Formula; Symmetry; Case; Functional; Remark; Result
initially unterminated α-Al2O3(0001) carrying O-to-2 F replacements at 0.7 per nm²; -; recoil ejection of AlF from the surface, kick along the outward surface normal applied to AlF as a unit, 2 Al-O and 1 Al-F surface bonds, Al 1.63 Å beneath the topmost atom, 1.37 nm² supercell, T = 0 K; r2SCAN meta-GGA; not checked against measurements; E_removal (neutral AlF to infinite separation, unrelaxed) 10.74 eV
cubic Y2O3; Ia-3; Zr_Y-O_i complex, charge -2, C1 symmetry, local vibrational mode: the highest of 2, mainly a stretch of Zr-O; r2SCAN meta-GGA; its lab check passed, but had no case like this; ν_harm(¹⁸O) − ν_harm(¹⁶O) for isotopic substitution of the defect O -11.7 cm^-1
4H-SiC(0001):H (1 ML H on the top Si layer) after substitution of 1.0 H nm⁻² by Cl; -; reaction H(surface) + 1/2 Cl2(g) → Cl(surface) + 1/2 H2(g), cell area 0.98 nm²; HSE06//r²SCAN+rVV10; "r2SCAN+rVV10 missed its lab check on metals; on the hexagonally stacked one of this polytype's two terraces"; mean ΔE_rxn from zero up to this coverage -1.71 eV
amorphous In-Ga-Zn-O (In:Ga:Zn = 10:1:1); -; "O atom (bonded to 4 In; 3.58 Å from the defect) at interstitial H (charge +1; as a hydroxyl; nearest metals In at 2.8 Å, In at 2.9 Å, In at 2.9 Å, In at 3.0 Å and In at 3.0 Å)"; r2SCAN meta-GGA; "such values missed their lab check; a learned potential made the glass; includes a lasting rearrangement of the glass"; "¹⁷O quadrupolar coupling constant C_Q 2.33 MHz; quadrupole asymmetry parameter η 0.58"
Si-C bond cleavage of the SiF3-CF3 cluster by F⁻ in aqueous solution (pristine or plasma-exposed low-k film model); -; 3 extra explicit H2O, [etchant] = 1 M, associative pathway; ωB97M-V/SMD//B3LYP-D4; this method missed its lab check; "ΔG‡ at 25 °C (maximum rise in G from the reactants or any prior minimum) 117.2 kJ mol⁻¹; log10 of the Eyring rate constant per bond (s⁻¹) at 25 °C and 1 M etchant -7.7"
a shorted capacitor of wurtzite Al0.86Sc0.14N (0001) between WSi2(110) electrodes; -; 8 cation planes thick, ordered alloy with zigzag chains of the rarer cation, tetragonal WSi2 strained to fit the film, abrupt single-domain model, at the interface that the polarization points toward; r²SCAN+rVV10; "not checked against measurements; the electrode is strained by up to 7.7%; an electrode reconstructed"; "out-of-plane separation Δz between the film's outermost cations and the electrode's terminating plane 2.52 Å; first-layer buckling of the electrode 0.33 Å; area-normalized Bader charge of the adjacent half-electrode -4.48 e/nm²; average Bader charge of the film's outermost N atoms -2.31 e; signed distance from the film's outermost cation plane to its outermost nitrogen atom (outward positive) -0.50 Å"
MoSi2; I4/mmm; Mo-Si divacancy; r2SCAN meta-GGA; "not checked against measurements; uses lower magnetic states in which it wasn't relaxed; may not be converged with the cell's size"; pairing energy (Si vacancy and Mo vacancy, positive if bound) 0.80 eV
MFM capacitor at V = 0 (film: Pca21 Hf0.5Zr0.5O2 (001), both electrodes: TiN (111) with Ti termination); -; 8 cation planes thick, ordered alloy, rock-salt TiN strained to fit the film, abrupt single-domain model, polarization counted from cubic fluorite, with Nb in place of the metal of the electrode's first plane at its top interface, at the bottom electrode; r²SCAN+rVV10; "this method missed its lab check; includes any change in the interface's bonding"; "electron barrier with polarization pointing away from the electrode minus that with it pointing toward the electrode 0.62 eV; eff. screening length 0.050 Å"
amorphous In-Ga-Zn oxide (In:Ga:Zn = 2:3:1); -; "14 O atoms (those within 4 Å of the defect) at an O vacancy holding one H (charge +1; as H on metal; the missing O was bonded to 1 In, 2 Ga and 1 Zn; nearest metals Ga at 2.0 Å, Zn at 2.1 Å, In at 2.3 Å, Ga at 2.4 Å and Ga at 3.4 Å)"; r2SCAN meta-GGA; "not checked against measurements; a learned potential made the glass; includes a lasting rearrangement of the glass; without the cell's charged background, about 0.2 eV higher per unit of positive charge"; average initial-state O 1s core-level binding energy shift relative to the same atoms in the defect-free structure 0.05 eV
reaction 3 HfCl4(g) + 9/2 N2H4(g) → Hf3N4(s) + 3/2 N2(g) + 12 HCl(g) + 2 NH3(g); -; -; rev-vdW-DF2; this method missed its lab check, putting depositions too far uphill; "reaction energy from total electronic energies 2.03 eV; ΔG at 200 °C with each gas at 1 bar -4.01 eV; ΔG at 300 °C with each gas at 1 bar -4.95 eV; ΔG at 400 °C with each gas at 1 bar -5.92 eV"
ZrSiO4; I41/amd; vacancy of O next to a vacancy of Si, charge -3, spin 1/2, about Cs symmetry, nucleus: Zr with 7 O at 2.00 to 2.36 Å, 3.71 Å from the atom with the most spin; PBEsol on HSE06 geometries; -; net unpaired spin inside the atomic Voronoi polyhedron 0.204 electrons
ZnO (wurtzite), Ga content 4.17% of cation sites, compensating cation vacancies 2.08% of cation sites; -; zero stress, single Zn45Ga2O48 SQS, lowest-energy unconstrained switching path found, 48 f.u. reversed; DFT (PBEsol); not checked against measurements; ferroelectric switching barrier 47.1 meV per formula unit